4H-SiC, (P_Si + Mg_Si) complex, 4H polytype, charge -1, C1 symmetry, local vibrational mode: the 2nd highest of 2, mostly of atoms other than the defect's P, in a phonon gap by HSE06 at r2SCAN's lattice (remark: its lab check passed, but had no case like this) → ω_harm 677 1/cm